DFT results

compound, symmetry, system, method, remark, result
Nb₂Li₆O₇, P1̄, "missing lithium atom, lattice site 2i, frac. coords [0.26, 0.12, 0.15]", r2SCAN with HSE06 band edges, "further charges may be stable; By its imaginary polar vibration the perfect crystal would distort at 0 K, and these numbers are for the undistorted form", transition level above valence band (+3/+2) 0.54 eV; transition level below conduction band (+3/+2) 0.75 eV; transition level above valence band (+2/+1) 0.61 eV; transition level below conduction band (+2/+1) 0.68 eV; transition level above valence band (+1/-1) 0.81 eV; transition level below conduction band (+1/-1) 0.47 eV
ZnAs₂O₄ (zinc metaarsenite), P2₁/c, "nitrogen-for-oxygen substitution, Wyckoff position 4e at (0.39, 0.63, 0.08)", HSE06, -, transition level above valence band (+1/0) 0.11 eV; transition level below conduction band (+1/0) 4.74 eV; transition level above valence band (0/-1) 1.73 eV; transition level below conduction band (0/-1) 3.11 eV